{"formula": "monocation [Cu(C₅H₇O₂)(H₂O)₄]⁺ in water solution", "case": "octahedral, doublet, ligand bound by 2 carbonyl O; ligand, in any protonation state: acetylacetonate", "xc": "ωB97M-V/SMD//B3LYP-D4 with 12 explicit outer waters", "Σq_IAO(outer H2O) [e]": 0.23}
{"formula": "aqueous [AuCl4]⁻", "case": "square planar, singlet", "xc": "ωB97M-V/SMD//B3LYP-D4 with 12 explicit outer waters", "Σq_IAO(outer H2O) [e]": -0.13}
{"formula": "aqueous [Al(C₂H₅O₇P₂)(H₂O)₄] complex", "case": "octahedral, singlet, ligand bound by 2 phosphoryl O, protonated at alcohol O and phosphoryl O; ligand, in any protonation state: 1-hydroxyethane-1,1-diphosphonate", "xc": "ωB97M-V/SMD//B3LYP-D4 with 12 explicit outer waters", "Σq_IAO(outer H2O) [e]": 0.29}
{"formula": "aqueous [Ni(CO₃)(H₂O)₄] complex", "case": "octahedral, triplet, ligand bound by 2 O; ligand, in any protonation state: carbonate", "xc": "ωB97M-V/SMD//B3LYP-D4 with 12 explicit outer waters", "Σq_IAO(outer H2O) [e]": 0.13}
{"formula": "monocation [Mn(C₅H₇O₂)(H₂O)₄]⁺ in water solution", "case": "octahedral, sextet, ligand bound by 2 carbonyl O; ligand, in any protonation state: acetylacetonate", "xc": "ωB97M-V/SMD//B3LYP-D4 with 12 explicit outer waters", "Σq_IAO(outer H2O) [e]": 0.23}
{"formula": "monocation [Al(C₄H₅NO₄)(H₂O)₃]⁺ in water solution", "case": "octahedral, singlet, ligand bound by 1 amine N and 2 carboxyl O; ligand, in any protonation state: iminodiacetate", "xc": "ωB97M-V/SMD//B3LYP-D4 with 12 explicit outer waters", "Σq_IAO(outer H2O) [e]": 0.43}
{"formula": "monocation [ZrCl(OH)₂(H₂O)₃]⁺ in water solution", "case": "octahedral, S = 0", "xc": "ωB97M-V/SMD//B3LYP-D4 with 12 explicit outer waters", "Σq_IAO(outer H2O) [e]": 0.43}
{"formula": "aqueous [VO₂(H₂PO₄)(H₂O)₃] complex", "case": "octahedral, singlet, ligand bound by 1 phosphoryl O, protonated at phosphoryl O ×2; ligand, in any protonation state: phosphate", "xc": "ωB97M-V/SMD//B3LYP-D4 with 12 explicit outer waters", "Σq_IAO(outer H2O) [e]": 0.24}
{"formula": "monocation [Cr(HPO₄)(H₂O)₅]⁺ in water solution", "case": "octahedral, quartet, ligand bound by 1 phosphoryl O, protonated at phosphoryl O; ligand, in any protonation state: phosphate", "xc": "ωB97M-V/SMD//B3LYP-D4 with 12 explicit outer waters", "Σq_IAO(outer H2O) [e]": 0.50}
{"formula": "monocation [Ni(NCS)(H₂O)₅]⁺ in water solution", "case": "octahedral, triplet, ligand bound by 1 N; ligand, in any protonation state: thiocyanate", "xc": "ωB97M-V/SMD//B3LYP-D4 with 12 explicit outer waters", "Σq_IAO(outer H2O) [e]": 0.39}
{"formula": "[Zn(HO₂)₃(H₂O)₂]⁻(aq)", "case": "trigonal bipyramidal, singlet, ligand bound by 3 O, protonated at O ×3; ligand, in any protonation state: peroxide", "xc": "ωB97M-V/SMD//B3LYP-D4 with 12 explicit outer waters", "Σq_IAO(outer H2O) [e]": -0.27}
{"formula": "[Ru(C₁₀H₁₂N₂O₈)(H₂O)]⁻(aq)", "case": "octahedral, doublet, ligand bound by 2 amine N and 3 carboxyl O; ligand, in any protonation state: ethylenediaminetetraacetate", "xc": "ωB97M-V/SMD//B3LYP-D4 with 12 explicit outer waters", "remark": "a structure keeps a stray imaginary mode", "Σq_IAO(outer H2O) [e]": -0.39}
{"formula": "[Zn(C₃H₂O₄)(OH)(H₂O)₄]⁻(aq)", "case": "octahedral, singlet, ligand bound by 1 carboxyl O; ligand, in any protonation state: malonate", "xc": "ωB97M-V/SMD//B3LYP-D4 with 12 explicit outer waters", "Σq_IAO(outer H2O) [e]": -0.30}
{"formula": "aqueous [SbF4(OH)2]⁻", "case": "octahedral, singlet", "xc": "ωB97M-V/SMD//B3LYP-D4 with 12 explicit outer waters", "Σq_IAO(outer H2O) [e]": -0.10}
{"formula": "aqueous [RuF(OH)2(H2O)3]", "case": "octahedral, doublet", "xc": "ωB97M-V/SMD//B3LYP-D4 with 12 explicit outer waters", "Σq_IAO(outer H2O) [e]": 0.07}
{"formula": "aqueous [SnCl₄(H₂O)₂] complex", "case": "octahedral, S = 0", "xc": "ωB97M-V/SMD//B3LYP-D4 with 12 explicit outer waters", "Σq_IAO(outer H2O) [e]": 0.41}
{"formula": "monocation [Al(C₂H₄NO₂)(OH)(H₂O)₃]⁺ in water solution", "case": "octahedral, singlet, ligand bound by 1 amine N and 1 carboxyl O; ligand, in any protonation state: glycinate", "xc": "ωB97M-V/SMD//B3LYP-D4 with 12 explicit outer waters", "Σq_IAO(outer H2O) [e]": 0.32}
{"formula": "aqueous [Zr(C2H4NO2)2(OH)2(H2O)2]", "case": "dodecahedral, singlet, ligand bound by 2 amine N and 2 carboxyl O; ligand, in any protonation state: glycinate", "xc": "ωB97M-V/SMD//B3LYP-D4 with 12 explicit outer waters", "Σq_IAO(outer H2O) [e]": -0.11}
{"formula": "aqueous [Cu(CH2N5)2]⁻", "case": "linear, singlet, ligand bound by 2 ring N; ligand, in any protonation state: 5-aminotetrazolate", "xc": "ωB97M-V/SMD//B3LYP-D4 with 12 explicit outer waters", "Σq_IAO(outer H2O) [e]": -0.43}
{"formula": "aqueous [NbO(C₃H₂O₄)(OH)(H₂O)₂] complex", "case": "octahedral, singlet, ligand bound by 2 carboxyl O; ligand, in any protonation state: malonate", "xc": "ωB97M-V/SMD//B3LYP-D4 with 12 explicit outer waters", "Σq_IAO(outer H2O) [e]": 0.21}
{"formula": "[Co(NH₃)₅(H₂O)]³⁺ in aqueous solution", "case": "octahedral, S = 0", "xc": "ωB97M-V/SMD//B3LYP-D4 with 12 explicit outer waters", "Σq_IAO(outer H2O) [e]": 0.47}
{"formula": "aqueous [Fe(C4H4O6)(H2O)4]⁺", "case": "octahedral, sextet, ligand bound by 1 alcohol O and 1 carboxyl O, protonated at alcohol O and carboxyl O; ligand, in any protonation state: L-tartrate", "xc": "ωB97M-V/SMD//B3LYP-D4 with 12 explicit outer waters", "Σq_IAO(outer H2O) [e]": 0.47}
{"formula": "aqueous [GaCl6]³⁻", "case": "octahedral, singlet", "xc": "ωB97M-V/SMD//B3LYP-D4 with 12 explicit outer waters", "Σq_IAO(outer H2O) [e]": -0.61}
{"formula": "aqueous [Zn(C₇H₆N₂)(H₂O)₅]²⁺ ion", "case": "octahedral, singlet, ligand bound by 1 ring N, protonated at ring N; ligand, in any protonation state: benzimidazole", "xc": "ωB97M-V/SMD//B3LYP-D4 with 12 explicit outer waters", "Σq_IAO(outer H2O) [e]": 0.44}